Calculated properties

## F diffusion along the Σ7 (21-30)[0001] symmetric tilt grain boundary in hcp Ru
RPBE results
remark: the same calculation in r2SCAN missed its lab check
activation energy including any defect formation (along [0001]): 0.76 eV
activation energy including any defect formation (along [4-510]): 2.82 eV
activation energy in the easiest direction minus the bulk's: -1.19 eV
activation energy in the easiest direction minus the bulk's, plus the segregation energy: -3.19 eV

## amorphous In-Ga oxide (In:Ga = 2:1), In atom (bonded to 6 O; 3.73 Å from the defect) at an O vacancy holding one H (charge +1; as H on metal; the missing O was bonded to 4 In; nearest metals In at 2.0 Å, In at 2.3 Å, In at 2.4 Å, In at 2.5 Å and In at 3.3 Å)
LAK on r2SCAN geometries results
remark: such values missed their lab check, which had only other elements; a learned potential made the glass; includes a lasting rearrangement of the glass
quadrupole coupling C_Q of ¹¹⁵In: 133 MHz

## wet-etch scission of the Si-Si bond SiH(OH)-SiH2 within the amorphous-silicon model ring SiH(OH)(SiH2)5 by OH⁻, extra explicit waters: 3, etchant: 1 M, mechanism: associative
PBE0-D3(BJ)/SMD//B3LYP-D4 results
remark: this method missed its lab check
Gibbs energy barrier at 25 °C (largest rise from the reactants or any minimum reached first): 61.3 kJ/mol
log10 of the Eyring rate per bond in s⁻¹ (25 °C, 1 mol/L of etchant): 2.1

## otherwise bare GaAs(110), reaction H* + H* → H2(g) (recombinative desorption) at two top atoms that face each other across a trough (Ga-H and As-H), cell cross-section 1.35 nm² parallel to the surface
HSE06-D3(BJ)//r2SCAN+rVV10 results
remark: r2SCAN+rVV10 missed its lab check on barriers
activation barrier: 0.73 eV
reverse barrier (from the adsorbed products): 1.02 eV

## Si replacing Ti at the Σ5 [001] tilt boundary with symmetric (310) boundary planes in NaCl-structure TiN, 0.57 nm² per solute atom
GGA-PBEsol results
remark: not checked against measurements
Rice-Wang change in the work of separation per solute atom (negative if embrittling) (solute left where the cleavage finds it): 0.85 eV

## the gas-phase protolysis SiF4 + CH3CH(CH3)OH → SiF3OCH(CH3)2 + HF
ωB97X-D3(BJ) results
reaction entropy at 298 K and 1 bar: -14.6 J/(mol K)
zero-point contribution to the reaction enthalpy: -5.6 kJ/mol

## gas-phase abstraction Rh(acac)3 + CH3 → Rh(CH3C(O)CHC(CH2)O)(acac)2 + CH4, acac: acetylacetonate
ωB97M-V//ωB97X-D3(BJ) results
remark: this method missed its lab check on activation energies
activation enthalpy at 298 K (from separated reactants, doublet path): 37.6 kJ/mol

## Ta(CH3)3Cl2* dissociation into Ta(CH3)3Cl* and Cl* on Si-terminated TaSi2(10-12) with 6.5 preadsorbed I atoms per nm², 1.53 nm² of surface per periodic cell
rev-vdW-DF2 results
remark: the saddle has no imaginary mode on a rigid slab; the surface itself rearranges; the layer rearranges into a higher form than its reference, and a lower one may exist; the search may have missed a lower arrangement of the layer; the saddle is mainly another motion than the bond's breaking
Ta-Cl distance in the transition state (breaking bond): 2.66 Å
net Bader charge on the adsorbate in the transition state: -0.11 e
zero-point correction to the forward barrier: 0.04 eV

## MgAl2O4 spinel (Fd-3m), Pd on Al's site
r2SCAN with HSE06 band edges results
remark: such peaks were too low in GaN
emission peak if radiative (hole capture at charge -1): 2.72 eV

## thermal ALD of NiAl on Al/Ni-terminated NiAl(110) from Ni(iPr-amd)2, then AlI3, then H2, doses: 10 Pa for 2 s then 100 Pa for 10 s then 100 Pa for 10 s, with 5 s purges, iPr-amd: N,N'-diisopropylacetamidinate
a mean-field microkinetic model on rev-vdW-DF2 (worse than guessing on published processes) results
remark: this model missed its lab check; the precursor already loosens a ligand as it lands; the model has no sink for the precursor's carbon, so any that stays limits growth; no growth of NiAl, with solid AlN favoured; that may be false, as this functional puts deposition too far uphill
net Al growth per cycle (100 °C): 0.00 atoms/nm²
net Ni growth per cycle (100 °C): 0.00 atoms/nm²
net Al growth per cycle (200 °C): 0.030 atoms/nm²
net Ni growth per cycle (200 °C): 0.068 atoms/nm²

## the reaction Ti(cyclo[CCHCHCHCH])(Cp)* → Ti(Cp)* + cyclo[CCHCHCHCH]* on Si-terminated TiSi(210) (axes b < c < a)
harmonic transition-state theory on rev-vdW-DF2 results
remark: this method missed its lab check on barriers; an adsorbate's ring lies on the surface, and has nearly left its metal
log10 of the forward rate constant in s⁻¹ (200 °C): 8.2
log10 of the forward rate constant in s⁻¹ (300 °C): 9.0
log10 of the forward rate constant in s⁻¹ (400 °C): 9.5

## TiSi2 (titanium disilicide) (Cmcm, no. 63), Ta diffusion via vacancies, on the Ti site, paired with a V_Ti, axes a < c < b, rich limits from the pure elements or spontaneous vacancy formation, competing phases ignored
RPBE on r2SCAN geometries results
remark: the same calculation in r2SCAN missed its lab check; an upper bound; diffusion in real samples may be far faster
activation energy of diffusion with equilibrium vacancies (Ti-rich): 7.35 eV
activation energy of diffusion with equilibrium vacancies (Si-rich): 5.98 eV

## N replacing O near the interface between an Al2O3 overlayer and Al0.25Ga0.75N(0001), 2.9 Å into the amorphous Al2O3 from interface 2, the N face, (000-1), of Al0.25Ga0.75N against Al2O3, at a site bonded to 3 Al, Fermi level at the VBM of Al0.25Ga0.75N, against N2 molecules and O2 molecules
HISS results
remark: one site in one model; includes a wider rearrangement of the stack; not converged with the cell's size; not checked against measurements
formation energy (charge +3): 2.05 eV

## fluorine-terminated m-HfO2(-111) with a F surface density of 18.3 nm⁻², reaction Hf* + N2H4(g) → Hf(N2H4)* at a top Hf atom (originally bonded to 6 F; already out on the surface, 6.3 Å from its lattice site), surface: rebuilt, cell area: 1.31 nm²
RPBE//r2SCAN+rVV10 results
remark: not checked against measurements; the surface has many rebuilt forms, and lower ones may exist; the surface is metastable, as it has a lower form
reaction energy of the ligand's uptake: 0.14 eV

## Pd2Si (dipalladium silicide) (P-62m, no. 189), Cr diffusion via vacancies, replacing palladium, with a palladium-site vacancy as its partner
r²SCAN results
Bader charge of Cr (in the lowest state): 0.93 e
magnetic moment of Cr (in the lowest state): 3.71 μB
relaxation volume (in the lowest state): -4.8 Å³
shortest Cr-Si distance (in the lowest state): 2.73 Å
shortest Cr-Pd distance (in the lowest state): 2.80 Å

## cobalt-doped zinc blende ZnO, 4.17 at.% on the cation sublattice, fully relaxed Zn46Co2O48 supercell, one special quasi-random structure
HSE06 on r2SCAN+rVV10 geometries results
remark: not checked against measurements
highest filled level relative to the wurtzite phase's (aligned at the anions): 0.00 eV
lowest empty level relative to the wurtzite phase's (aligned at the anions): -0.11 eV

## amorphous InGaZnO4 with an amorphous SiO2 overlayer (model #2), O atom (bonded to 1 Si at 1.60 Å and 1 In at 2.15 Å with an angle of 130°; 4.0 Å from the defect's centre; 0.5 Å into the amorphous SiO2 from the interface) at an O vacancy with 2 N in place of 2 O beside it (charge 0; 1.3 Å into the amorphous InGaZnO4 from the interface) in a stack
r2SCAN ΔSCF on HSE06 geometries results
remark: atoms' shifts narrowly missed their lab check; one small model of the interface; includes a wider rearrangement of the stack; atoms move off their sites; includes this model's interface dipole
core-level O 1s binding-energy shift (relative to the mean line inside the amorphous InGaZnO4 without the defect): 0.75 eV

## α-cristobalite SiO2(101) surface with 4.9 single silanols/nm², etch step (*O)SiF3 + HF(g) + H2O(g) → *OH + H2O(g) + SiF4(g) (HF breaking the last Si-O back bond, with H2O as the proton's relay), computational cell spanning 1.63 nm² in the surface plane
RPBE//r2SCAN+rVV10 results
remark: not checked against measurements
co-adsorption energy of both molecules before reaction (negative if bound): -0.74 eV
reaction energy (from the separated reactants to the separated products): -0.26 eV
reaction energy (from the separated reactants to the adsorbed products, before desorption): -0.59 eV
desorption energy of both gaseous products: 0.33 eV

## amorphous 2:1:2 indium-gallium-zinc oxide, O atom (neighbours Ga at 1.91 Å (which has 5 O), Zn at 1.97 Å (4 O), Zn at 2.01 Å (5 O), Zn at 2.06 Å (4 O)), quenched sample no. 5, free of defects, convolved with a 1 eV broadening function, energies calibrated on the observed peak of ZnO
r2SCAN with half a core hole results
remark: such values missed their lab check; a learned potential made the glass
onset of the O K-edge absorption (where the cross-section reaches 0.25 Mb): 532.52 eV
centroid of the O K-edge absorption (over 528 to 548 eV): 539.19 eV
peak energy of the O K-edge absorption (1st of 3 peaks): 535.6 eV
peak energy of the O K-edge absorption (2nd of 3 peaks): 539.9 eV
peak energy of the O K-edge absorption (3rd of 3 peaks): 544.0 eV

## HfO2/SiO2 on Si(110), O atom (bonded to 3 Hf at 1.99 to 2.05 Å; 2.8 Å from the defect's centre; 1.5 Å into the amorphous HfO2 from the SiO2/HfO2 interface nearest the channel's upper face) at an O vacancy (charge 0; 0.9 Å into the amorphous HfO2 from the SiO2/HfO2 interface nearest the channel's upper face) in a stack
PBEsol ΔSCF on HSE06 geometries results
remark: atoms' shifts narrowly missed their lab check; one small model of the interface
core-level O 1s binding-energy shift (relative to the same atom without the defect): -0.08 eV
initial-state part of the O 1s shift (relative to the same atom without the defect): 0.02 eV
final-state (screening) part of the O 1s shift (relative to the same atom without the defect): -0.10 eV

## intergranular diffusion of B along the Σ9 (221)[1-10] symmetric tilt boundary in fcc Rh
r²SCAN results
remark: this method missed its lab check
migration barrier of the interstitial B (along [1-10]): 0.37 eV
migration barrier of the interstitial B (along [11-4]): 2.43 eV

## β-phase Si3N4 (10-10) surface with areal densities of 4.5 NH2/nm² and 4.5 NH/nm², band of the rock of NH2 bonded to Si (the lower in wavenumber of 2 such; 2 modes per cell) at the reacting site after the step N-H* + HfCl4 → N-HfCl3* + HCl, cell covering 1.3 square nanometres
rev-vdW-DF2 results
remark: not checked against measurements; the product may have lower forms; less sure, as it couples to atoms that were held
infrared intensity (per cell, field normal to the surface): 52 km/mol

## c-indium sesquioxide, Tc at the In position, charge +3, spin 1/2, on the In site with 6 O at a mean 2.19 Å, about C2 symmetry, nucleus: In with 5 O at 2.08 to 2.20 Å, 3.48 Å from the atom with the most spin, mean of 2 alike
HSE results
remark: the isotropic part lacks core polarization
isotropic ¹¹⁵In hyperfine coupling a: 23.3 MHz
axial ¹¹⁵In hyperfine coupling b (A∥ = a + 2b): 0.76 MHz

## Si(100)-(2×1), with one F on each dimer atom, etch step (*Si)2(*SiF)SiF + Cl2(g) → (*Si)2SiClF + *SiClF (Cl2 breaking the Si-Si dimer bond), 1.18 nm² cell
transition-state theory on HSE06-D3(BJ)//r2SCAN+rVV10 with a ωB97M-V cluster correction results
remark: r2SCAN+rVV10 missed its lab check on barriers; a lower path may exist; for an etchant aimed at that atom, though a free one may go elsewhere
log10 of the rate of crossing the barrier in s⁻¹ (from the gas at 1 Torr, per free site, 25 °C): -8.3
log10 of the rate of crossing the barrier in s⁻¹ (from the gas at 1 Torr, per free site, 250 °C): -3.7
log10 of the rate of crossing the barrier in s⁻¹ (from the gas at 1 Torr, per free site, 600 °C): -1.1
log10 of the rate constant of crossing the barrier in s⁻¹ (from the adsorbed state, 25 °C): -1.7
log10 of the rate constant of crossing the barrier in s⁻¹ (from the adsorbed state, 250 °C): 4.1

## Si0.5Ge0.5(100)-(2×1), with one H on each dimer atom, N atom (in NH2; bonded to 2 H, and to Si of the surface) of reacted NH (turned into NH2 (with H from the slab, on Si)), coverage 0.82 per nm²
r2SCAN on r2SCAN+rVV10 geometries results
remark: one random arrangement of the alloy; other products may be lower
Bader charge of N (ground state): -1.63 e
Bader charge of N (with the core hole, counting its charge): -1.38 e
adsorbate's gain of Bader electrons with the core hole (which overstates the charge transfer): 0.24

## Si3Ge:Sb (P-4m2, [Sb] = 1.9×10²⁰ cm⁻³, 0.521% of Si sites), ordered alloy, charge-neutral dopants repeated periodically, Si_2Ge_2-coordinated site, cell at the pristine-host r2SCAN lattice, site symmetry mm2 (C2v), spin-orbit omitted
TASK on r2SCAN geometries results
remark: not checked against measurements; another form is close in energy, and other methods may prefer it
dopant scattering potential for electrons (rms matrix element times cell volume, between states 0.40 Å⁻¹ apart and 0.20 eV from the band edge): 41 eV Å³

## a 3-atom Co cluster on bare IrO2(110), lowest form found, unreacted with the surface
r2SCAN+rVV10 results
remark: this method missed its lab check; may include a change of the surface itself; rests on an intact structure that is metastable against reacting with the surface; the thin slab distorts; the reference is hcp Co, though this method puts fcc lower
energy per atom relative to the bulk metal: 0.48 eV

## monoclinic HfO2 (P21/c), Nb on Hf's site next to Sc on Hf's site, in its lowest form at each charge
HSE results
remark: not checked against measurements
transition level above valence band (+1/0): 0.38 eV
pressure coefficient of the transition level's height above the valence band (+1/0): -5 meV/GPa
pressure coefficient of the transition level's depth below the conduction band (+1/0): 5 meV/GPa

## amorphous In-Ga-Zn oxide (In:Ga:Zn = 1:3:2), O atom (bonded to 1 In, 2 Ga and 1 Zn; to 2 Ga and 1 Zn without the defect; 3.28 Å from the defect) at an O vacancy holding one H (charge -1; as H on metal; the missing O was bonded to 2 Ga and 1 Zn; nearest metals Ga at 1.5 Å, Ga at 1.7 Å, Zn at 2.3 Å, Ga at 3.2 Å and Ga at 3.3 Å)
HSE06 on r2SCAN geometries results
remark: such values missed their lab check; a learned potential made the glass; metals trap two of the electrons, and in HSE06 such forms are almost never as stable as charge +1
quadrupole coupling C_Q of ¹⁷O: -3.32 MHz

## amorphous Ga-Zn oxide (Ga:Zn = 1:1), Ga atom (with a share of the trapped electrons; neighbours O at 1.87, 1.88 and 1.95 Å; nearest metal Zn at 2.39 Å; 1.68 Å from the defect) at an O vacancy (charge 0; the missing O was bonded to 2 Ga and 1 Zn; nearest metals Ga at 1.7 Å, Zn at 1.9 Å, Ga at 2.9 Å, Ga at 3.0 Å and Ga at 3.6 Å)
HSE06 ΔSCF on r2SCAN geometries results
remark: not checked against measurements; a learned potential made the glass; includes a lasting rearrangement of the glass
core-level Ga 2p binding-energy shift (relative to its element's mean in the defect-free film): -0.47 eV

## CF2 on GaN(10-10) with each top-layer Ga capped by one F and each top-layer N by one H, coverage 1.01 per nm², reacted: CF3 (with F from the surface, on Ga)
ωB97M-V//r2SCAN+rVV10 results
remark: not checked against measurements; other products may be lower
reactive adsorption energy from the gas (negative if exothermic): -1.28 eV

## bare, unpassivated (-111) surface of the monoclinic polymorph of ZrO2, surface O atom (bonded to 2 Zr, and to C of the adsorbate; level with the adsorbate-free surface's top heavy atom) beside intact adsorbed CF3COOH, surface concentration Γ = 0.75 nm⁻²
r2SCAN on r2SCAN+rVV10 geometries results
remark: at best metastable, as a reacted form is lower; a bond of the surface opens
Bader charge of O (ground state): -1.28 e
Bader charge of O (with the core hole, counting its charge): -0.76 e